We ran transition-state theory on r2SCAN+rVV10 on the reaction [C6H6N]* + MoOCl4 → Cl* + [C6H6N]MoOCl3 at a full inhibitor layer of aniline (bound by aniline → C6H6N* + ½ H2; 4.5 per nm²) on pristine (100) surface of TiN (1.78 nm² supercell, gas pressure 10 Pa) (remark: not checked against measurements; an unconfirmed saddle; its electronic state is in doubt; other bonds change too; the adsorbed precursor is ionized, so this holds only at about one per cell; with estimated vibrations) and found that its base-10 logarithm of the per-site net rate in s⁻¹ at 250 °C, assuming no competing reactions is 4.1, its base-10 logarithm of the per-site net rate in s⁻¹ at 400 °C, assuming no competing reactions is 4.1 and its base-10 logarithm of the per-site net rate in s⁻¹ at 550 °C, assuming no competing reactions is 3.7.

We ran transition-state theory on HSE06-D3(BJ)//r2SCAN+rVV10 on the reaction MoF5* + H2 → MoHF4* + HF on β-Si3N4(0001) with 6.0 OH and 6.0 NH per nm², carrying the product of O-H* + MoF6 → O-MoF5* + HF (1.50 nm² supercell, gas pressure 10 Pa) (remark: not checked against measurements; the slab has a lower form) and found that its base-10 logarithm of the per-site net rate in s⁻¹ at 150 °C, assuming no competing reactions is -15.0, its base-10 logarithm of the per-site net rate in s⁻¹ at 250 °C, assuming no competing reactions is -11.7, its base-10 logarithm of the per-site net rate in s⁻¹ at 350 °C, assuming no competing reactions is -9.5 and its base-10 logarithm of the per-site net rate in s⁻¹ at 450 °C, assuming no competing reactions is -7.9.

When the reaction O-H* + SiMe2Cl2 → O-SiMe2Cl* + HCl (SiMe2Cl2 = dichlorodimethylsilane) on non-crystalline SiO<sub>2</sub> with 4.1 surface OH groups per square nanometer (1.45 nm² supercell, gas pressure 10 Pa) is calculated with transition-state theory on optB88-vdW//r2SCAN+rVV10 (remark: r2SCAN+rVV10 missed its lab check on sticking probabilities; one patch of a glass that a learned potential made; the adsorbed and transition states count from slightly different forms of the surface; the reference surface relaxed to a lower form; the slab has a lower form), the base-10 logarithm of the per-site net rate in s⁻¹ at 150 °C, assuming no competing reactions is -3.7, the base-10 logarithm of the per-site net rate in s⁻¹ at 250 °C, assuming no competing reactions is -3.1, the base-10 logarithm of the per-site net rate in s⁻¹ at 350 °C, assuming no competing reactions is -2.8 and the base-10 logarithm of the per-site net rate in s⁻¹ at 450 °C, assuming no competing reactions is -2.5.

When the reaction Ru(tmm)(CO)3 → Ru(tmm)(CO)2* + CO (Ru(tmm)(CO)3 = tricarbonyl(trimethylenemethane)ruthenium) at a full inhibitor layer of butylphosphonic acid (bound by BuPO3H2 + H* → PC4H10O3* + H2; 5.1 per nm²), less one molecule per cell, on H/Si(100)-(2×1) at one H per dimer atom (1.18 nm² supercell, gas pressure 10 Pa) is calculated with transition-state theory on rev-vdW-DF2//r2SCAN+rVV10 (remark: not checked against measurements; from a constrained structure, not a true saddle; the final products' energy is unknown; with estimated vibrations), the base-10 logarithm of the per-site net rate in s⁻¹ at 150 °C, assuming no competing reactions is -68.5, the base-10 logarithm of the per-site net rate in s⁻¹ at 250 °C, assuming no competing reactions is -55.2 and the base-10 logarithm of the per-site net rate in s⁻¹ at 350 °C, assuming no competing reactions is -46.2.

We ran transition-state theory on r2SCAN+rVV10 on the reaction O-H* + SiMe2(NMe2)2 → O-SiMe2(NMe2)* + HNMe2 (SiMe2(NMe2)2 = bis(dimethylamino)dimethylsilane) on non-crystalline TiO<sub>2</sub> with 4.1 surface OH groups per square nanometer (1.46 nm² supercell, gas pressure 10 Pa) (remark: this method missed its lab check on sticking probabilities; one patch of a glass that a learned potential made; the saddle may be that of another motion) and found that its base-10 logarithm of the per-site net rate in s⁻¹ at 150 °C, assuming no competing reactions is 4.2, its base-10 logarithm of the per-site net rate in s⁻¹ at 250 °C, assuming no competing reactions is 2.8, its base-10 logarithm of the per-site net rate in s⁻¹ at 350 °C, assuming no competing reactions is 1.5 and its base-10 logarithm of the per-site net rate in s⁻¹ at 450 °C, assuming no competing reactions is 0.6.

We ran transition-state theory on optB88-vdW//r2SCAN+rVV10 on the reaction OH* + Hacac → acac* + H2O (Hacac = acetylacetone (enol)) on a-MoO<sub>3</sub> surface (4.1 OH nm⁻²) representing the native oxide of molybdenum (1.46 nm² supercell, gas pressure 10 Pa) (remark: r2SCAN+rVV10 missed its lab check on sticking probabilities; a structure isn't fully relaxed; an upper limit; one patch of a glass that a learned potential made) and found that its base-10 logarithm of the per-site net rate in s⁻¹ at 150 °C, assuming no competing reactions is 4.4, its base-10 logarithm of the per-site net rate in s⁻¹ at 250 °C, assuming no competing reactions is 4.2, its base-10 logarithm of the per-site net rate in s⁻¹ at 350 °C, assuming no competing reactions is 3.7 and its base-10 logarithm of the per-site net rate in s⁻¹ at 450 °C, assuming no competing reactions is 3.1.

We ran transition-state theory on r2SCAN+rVV10 on the reaction O-H* + MoOCl4 → O-MoOCl3* + HCl at a full inhibitor layer of aniline (bound by aniline + OH* → C6H6N* + H2O; 4.5 per nm²), less one molecule per cell, on non-crystalline Al<sub>2</sub>O<sub>3</sub> with 7.2 surface OH groups per square nanometer (1.11 nm² supercell, gas pressure 10 Pa) (remark: not checked against measurements; from a constrained structure, not a true saddle; one patch of a glass that a learned potential made; the slab has a lower form; the true top may be higher; with estimated vibrations) and found that its base-10 logarithm of the per-site net rate in s⁻¹ at 250 °C, assuming no competing reactions is -6.9, its base-10 logarithm of the per-site net rate in s⁻¹ at 400 °C, assuming no competing reactions is -5.5 and its base-10 logarithm of the per-site net rate in s⁻¹ at 550 °C, assuming no competing reactions is -4.5.

We ran transition-state theory on r2SCAN+rVV10 on the reaction H2 → H* + H* (on the surface's metal atoms) on Ru(0001), with a quarter layer of O in hcp hollows (2×2) (1.01 nm² cell, gas at 10 Pa) (remark: this method missed its lab check on barriers; assumes that the H is carried off) and found that its base-10 logarithm of the per-site net rate in s⁻¹ at 150 °C, assuming no competing reactions is 5.3, its base-10 logarithm of the per-site net rate in s⁻¹ at 250 °C, assuming no competing reactions is 5.2, its base-10 logarithm of the per-site net rate in s⁻¹ at 350 °C, assuming no competing reactions is 5.2 and its base-10 logarithm of the per-site net rate in s⁻¹ at 450 °C, assuming no competing reactions is 5.1.

When the reaction [C5H7O2]* + Ru(EtCp)2 → EtCp* + [C5H7O2]Ru(EtCp)* (Ru(EtCp)2 = bis(ethylcyclopentadienyl)ruthenium) at a full inhibitor layer of acetylacetone (enol) (bound by Hacac → C5H7O2* + ½ H2; 2.7 per nm²) on clean W(110) (1.48 nm² supercell, gas pressure 10 Pa) is calculated with transition-state theory on r2SCAN+rVV10 (remark: not checked against measurements; from a constrained structure, not a true saddle; the final products' energy is unknown; with estimated vibrations), the base-10 logarithm of the per-site net rate in s⁻¹ at 150 °C, assuming no competing reactions is -55.7, the base-10 logarithm of the per-site net rate in s⁻¹ at 250 °C, assuming no competing reactions is -45.4 and the base-10 logarithm of the per-site net rate in s⁻¹ at 350 °C, assuming no competing reactions is -38.4.

When the reaction Hf(NMe2)4 → Hf(NMe2)3* + NMe2* (Hf(NMe2)4 = tetrakis(dimethylamido)hafnium) at a full inhibitor layer of acetylacetone (enol) (bound by Hacac → C5H7O2* + ½ H2; 2.7 per nm²) on clean Co(0001) (1.47 nm² supercell, gas pressure 10 Pa) is calculated with transition-state theory on r2SCAN+rVV10 (remark: not checked against measurements; a structure isn't fully relaxed; from a constrained structure, not a true saddle; the final products' energy is unknown; with estimated vibrations), the base-10 logarithm of the per-site net rate in s⁻¹ at 150 °C, assuming no competing reactions is -41.5, the base-10 logarithm of the per-site net rate in s⁻¹ at 250 °C, assuming no competing reactions is -34.6 and the base-10 logarithm of the per-site net rate in s⁻¹ at 350 °C, assuming no competing reactions is -29.9.

When the reaction Ru(CO)3(dmbd·H)* + H2 → RuH(CO)3(dmbd·H)* + H* (with that H on an atom that held the fragment) on amorphous Ta2O5 with 4.7 OH per nm², carrying the product of O-H* + Ru(dmbd)(CO)3 → O-Ru(CO)3(dmbd·H)* (1.27 nm² supercell, gas pressure 10 Pa) is calculated with transition-state theory on ωB97M-V//r2SCAN+rVV10 (remark: not checked against measurements; a by-product's leaving isn't counted; a product has no bond to the surface, and might desorb; one patch of a glass that a learned potential made; other bonds change too; the precursor's own reaction is doubtful; the product can fall back, so it assumes a further step that takes 1 s; the saddle may be that of another motion; the slab has a lower form; with estimated vibrations), the base-10 logarithm of the per-site net rate in s⁻¹ at 150 °C, assuming no competing reactions is -9.9, the base-10 logarithm of the per-site net rate in s⁻¹ at 250 °C, assuming no competing reactions is -10.1, the base-10 logarithm of the per-site net rate in s⁻¹ at 350 °C, assuming no competing reactions is -10.3 and the base-10 logarithm of the per-site net rate in s⁻¹ at 450 °C, assuming no competing reactions is -10.4.

We ran transition-state theory on r2SCAN+rVV10 on the reaction Hf(NMe2)4 → Hf(NMe2)3* + NMe2* (Hf(NMe2)4 = tetrakis(dimethylamido)hafnium) at a full inhibitor layer of aniline (bound by aniline → C6H6N* + H*; 4.5 per nm²), less one molecule per cell, on clean C54-TiSi<sub>2</sub>(001) (1.57 nm² supercell, gas pressure 10 Pa) (remark: not checked against measurements; other bonds change too; the product can fall back, so it assumes a further step that takes 1 s; the slab has a lower form; with estimated vibrations) and found that its base-10 logarithm of the per-site net rate in s⁻¹ at 150 °C, assuming no competing reactions is -17.3, its base-10 logarithm of the per-site net rate in s⁻¹ at 250 °C, assuming no competing reactions is -17.6 and its base-10 logarithm of the per-site net rate in s⁻¹ at 350 °C, assuming no competing reactions is -17.8.

When the reaction N-H* + BCl3 → N-BCl2* + HCl on amorphous Si2N2O with 1.7 NH2, 3.4 OH and 3.4 NH per nm² (1.18 nm² cell, gas at 10 Pa) is calculated with transition-state theory on HSE06-D3(BJ)//r2SCAN+rVV10 (remark: r2SCAN+rVV10 missed its lab check on sticking probabilities; includes a surface proton's move; its edge-sharing tetrahedra may be unusually reactive; one patch of a glass that a learned potential made; the adsorbed by-product has given its proton to another atom; the slab has a lower form; with estimated vibrations), the base-10 logarithm of the per-site net rate in s⁻¹ at 150 °C, assuming no competing reactions is 4.1, the base-10 logarithm of the per-site net rate in s⁻¹ at 250 °C, assuming no competing reactions is 4.3, the base-10 logarithm of the per-site net rate in s⁻¹ at 350 °C, assuming no competing reactions is 4.3 and the base-10 logarithm of the per-site net rate in s⁻¹ at 450 °C, assuming no competing reactions is 4.2.

We ran transition-state theory on r2SCAN+rVV10 on the reaction HfCp(NMe2)3 → C11H22HfN3* + H* (by C-H scission; HfCp(NMe2)3 = (cyclopentadienyl)tris(dimethylamido)hafnium) at a full inhibitor layer of iodoethane (bound by EtI → C2H5* + I*; 2.7 per nm²) on clean Cu(111) (1.48 nm² supercell, gas pressure 10 Pa) (remark: not checked against measurements; a product has no bond to the surface, and might desorb; an unconfirmed saddle; assumes that the H is carried off; the inhibitors move aside, over an unknown barrier; with estimated vibrations) and found that its base-10 logarithm of the per-site net rate in s⁻¹ at 150 °C, assuming no competing reactions is -2.3, its base-10 logarithm of the per-site net rate in s⁻¹ at 250 °C, assuming no competing reactions is -2.3 and its base-10 logarithm of the per-site net rate in s⁻¹ at 350 °C, assuming no competing reactions is -2.4.

When the reaction Al(iBu)3 → C12H26Al* + H* (by C-H scission; Al(iBu)3 = triisobutylaluminium) on clean Mo(110) (1.54 nm² supercell, gas pressure 10 Pa) is calculated with transition-state theory on optB88-vdW//r2SCAN+rVV10 (remark: r2SCAN+rVV10 missed its lab check on sticking probabilities; a lower path may exist; assumes that the H is carried off; with estimated vibrations), the base-10 logarithm of the per-site net rate in s⁻¹ at 150 °C, assuming no competing reactions is 4.3, the base-10 logarithm of the per-site net rate in s⁻¹ at 250 °C, assuming no competing reactions is 4.2, the base-10 logarithm of the per-site net rate in s⁻¹ at 350 °C, assuming no competing reactions is 4.2 and the base-10 logarithm of the per-site net rate in s⁻¹ at 450 °C, assuming no competing reactions is 4.1.

We ran transition-state theory on r2SCAN+rVV10 on the reaction [C5H13O2Si]* + Ru(tmm)(CO)3 → [C5H13O2Si]Ru(tmm)(CO)2* + CO (Ru(tmm)(CO)3 = tricarbonyl(trimethylenemethane)ruthenium) at a full inhibitor layer of trimethoxy(propyl)silane (bound by Si(nPr)(OMe)3 + H* → SiC5H13O2* + CH4O; 2.0 per nm²) on amorphous WO<sub>3</sub> slab with a surface OH density of 4.1 per nm², modeling the native oxide on tungsten (1.46 nm² supercell, gas pressure 10 Pa) (remark: not checked against measurements; an unconfirmed saddle; one patch of a glass that a learned potential made; with estimated vibrations) and found that its base-10 logarithm of the per-site net rate in s⁻¹ at 150 °C, assuming no competing reactions is -17.6, its base-10 logarithm of the per-site net rate in s⁻¹ at 250 °C, assuming no competing reactions is -14.3 and its base-10 logarithm of the per-site net rate in s⁻¹ at 350 °C, assuming no competing reactions is -12.1.